DFT results

Formula & Symmetry & Case & Method & Remark & Solution energy (Mo-rich, Pd from bulk Pd) [eV] & Solution energy (C-rich, Pd from bulk Pd) [eV] \\
\hline
MoC & No. 187 & Pd-on-C substitution (Pd$_{C}$), Δμ$_{i}$ ≤ 0 and vacancy E$_{f}$ ≥ 0 as the only bounds on the rich limits, no limits from other compounds & optB86b-vdW on r2SCAN geometries & not checked against measurements & 6.34 & 6.79 \\